Q: What does r2SCAN+rVV10 give for AgPb2Br5 (space group C2/c, no. 15)?
A: The highest phonon frequency is 155 cm-1, the highest longitudinal phonon frequency at gamma is 155 cm-1, the mean phonon frequency is 79 cm-1, the Debye temperature of the mean phonon frequency is 151 K, the widest phonon gap is 0 cm-1 and the zero point energy is 14.7 meV/atom.

Task: estimate the DFT (r2SCAN) result for Pd3(AsO4)2 (space group P-1) (at 300 K).
Answer: lattice thermal conductivity within one 100 nm grain (a) 6.5 W/(m K), lattice thermal conductivity within one 100 nm grain (b) 3.6 W/(m K) and lattice thermal conductivity within one 100 nm grain (c) 5.2 W/(m K)